* bare monoclinic ZrO2(-111), surface Zr atom (bonded to 5 O, and to Cl of the adsorbate; 0.8 Å below the adsorbate-free surface's top heavy atom) beside the adsorbed product of the step TiCl3* → TiCl2* + Cl* (earlier: TiCl4 dissociates at its bond to Cl), coverage 0.75 per nm²: PBEsol ΔSCF on r2SCAN+rVV10 geometries (remark: its lab check passed, but had no case like this; its calibration, in a metal, may not carry over; the product may have lower forms; less sure for a transition metal in a compound) core-level Zr 3d5/2 binding energy (from the vacuum level of the adsorbate-free surface, calibrated to one measured line) 186.45 eV
* SiBr$_{3}$N(CH$_{3}$)$_{2}$* → N(CH$_{3}$)$_{2}$* + SiBr$_{3}$* on the Si-terminated ZrSi$_{2}$(021) surface (c < a < b): harmonic transition-state theory on optB88-vdW//rev-vdW-DF2 (remark: the same calculation in rev-vdW-DF2 missed its lab check on barriers; only an estimate, as no saddle converged) log10 of the forward rate constant in s⁻¹ (200 °C) 1.3, log10 of the forward rate constant in s⁻¹ (300 °C) 3.3, log10 of the forward rate constant in s⁻¹ (400 °C) 4.7, log10 of the backward rate constant in s⁻¹ (300 °C, per site at unit coverages) -7.7, log10 of the reaction probability per collision from the gas (300 °C) -7.4
* transport of a substitutional Ag atom with an accompanying vacancy on the Al sublattice along the Σ3 (112)[1$\bar{1}$0] symmetric tilt grain boundary of CsCl-prototype IrAl: PBEsol (remark: not checked against measurements) segregation energy from the same defect in bulk IrAl (negative if bound) -0.24 eV
* reaction Si2Cl6* → 2 SiCl3* on Si-terminated PtSi(011) (axes b < a < c) precovered with 5.7 Cl per nm², 1.58 nm² surface supercell: rev-vdW-DF2 (remark: this method missed its lab check on clean surfaces' barriers; the layer rearranges into a higher form than its reference, and a lower one may exist; a lower path, on which other bonds change too, may exist) energy of the transition state relative to the gas-phase reactant 3.36 eV